Simulation summary

Formula & Space group & Functional & Result & expt. \\
\hline
SrHg₂Tl & P4/mmm & DFT-r2SCAN & ρ 10.06 g/cm³; decomposition energy ΔEd (compound minus competing phases) 51 meV atom⁻¹; E_coh per atom 1.57 eV per atom; N(EF) 0.55 per eV per atom & - \\
RaPdHg & P63/mmc & DFT-r2SCAN & ρ 9.59 g/cm³; decomposition energy ΔEd (compound minus competing phases) -38 meV atom⁻¹; E_coh per atom 2.57 eV per atom; N(EF) 0.32 per eV per atom & - \\
LaFe₃CoP₁₂ & R3̄ & DFT-r2SCAN & ρ 5.16 g/cm³; E_coh per atom 4.34 eV per atom & - \\
PbSnSeS & P4mm & rev-vdW-DF2 & ρ 6.62 g/cm³; decomposition energy ΔEd (compound minus competing phases) 24 meV atom⁻¹; N(EF) 0.02 per eV per atom & - \\
Na3Li5Si2O8 & Cc & DFT-r2SCAN & ρ 2.50 g/cm³; decomposition energy ΔEd (compound minus competing phases) 22 meV atom⁻¹; E_coh per atom 4.85 eV per atom & - \\
CaAlSi & P-6m2 & DFT-r2SCAN & ρ 2.36 g/cm³; decomposition energy ΔEd (compound minus competing phases) 5 meV atom⁻¹; E_coh per atom 3.89 eV per atom; N(EF) 0.36 per eV per atom & - \\
Ba₂Pt & R3̄m & DFT-r2SCAN & ρ 5.65 g/cm³; decomposition energy ΔEd (compound minus competing phases) -37 meV atom⁻¹; E_coh per atom 3.97 eV per atom; N(EF) 0.46 per eV per atom & - \\
Pr₂Pt₈B & Amm2 & r2SCAN+rVV10 & ρ 15.94 g/cm³; decomposition energy ΔEd (compound minus competing phases) -6 meV atom⁻¹; N(EF) 0.36 per eV per atom & - \\
Lu₂In₃Sn₃ & R3̄m & r2SCAN+rVV10 & ρ 9.04 g/cm³; decomposition energy ΔEd (compound minus competing phases) 43 meV atom⁻¹; E_coh per atom 3.83 eV per atom; N(EF) 0.51 per eV per atom & - \\
ThSi2-type barium digermanide & - & DFT-r2SCAN & ρ 5.54 g/cm³; decomposition energy ΔEd (compound minus competing phases) 50 meV atom⁻¹; E_coh per atom 3.84 eV per atom; N(EF) 0.36 per eV per atom & density 5.6 g/cm³ (alpha-ThSi2 type, high-pressure phase, measured density) \\
HfTiO4 & Cmm2 & DFT-r2SCAN & ρ 6.93 g/cm³; decomposition energy ΔEd (compound minus competing phases) 54 meV atom⁻¹; E_coh per atom 7.24 eV per atom & HfTiO4 (Pbcn): density 7.21 g/cm³ \\
Li25Lu6Ir5 & Pmm2 & DFT-r2SCAN & ρ 5.09 g/cm³; decomposition energy ΔEd (compound minus competing phases) 40 meV atom⁻¹; E_coh per atom 3.07 eV per atom; N(EF) 0.42 per eV per atom & - \\
Sc2H3 & Pm-3m & DFT-r2SCAN & ρ 2.88 g/cm³; decomposition energy ΔEd (compound minus competing phases) 380 meV atom⁻¹; E_coh per atom 3.31 eV per atom; N(EF) 0.66 per eV per atom & - \\
Mg₆HfO₈ & Fm3̄m & DFT-r2SCAN & ρ 4.78 g/cm³; decomposition energy ΔEd (compound minus competing phases) 120 meV atom⁻¹; E_coh per atom 5.64 eV per atom & - \\
tin monophosphide (SnP) & P2/m & r2SCAN+rVV10 & ρ 4.90 g/cm³; E_coh per atom 3.55 eV per atom; N(EF) 0.06 per eV per atom & SnP (hexagonal): density 4.98 g/cm³ (298 K) \\
NaSnP & P6₃mc & optB86b-vdW & ρ 3.76 g/cm³; decomposition energy ΔEd (compound minus competing phases) -38 meV atom⁻¹ & - \\